Computed values

PBEsol predicts that tin silicide (SnSi5) [I-4m2, No. 119] has a formation energy of 0.1 eV per atom. PET-MAD-S 1.6 (machine-learned potential) gives Ru2CuAl6 [C2/m] a formation energy of -0.5 eV per atom. PBEsol predicts that magnesium cadmium zinc sulfide (MgCdZn3S5) [R3m, No. 160] has a formation energy of -0.9 eV per atom. PBE+D3(BJ) predicts that Sn4SeS7 [P3m1, No. 156] has a formation energy of -0.5 eV per atom.